First-principles data

With DFT-LDA, we obtain for Na2MgZnAs2 (P-4m2) (+1% biaxial strain in the (001) plane) a lowest optical phonon at the zone centre (negative if imaginary) of 102.2 cm⁻¹.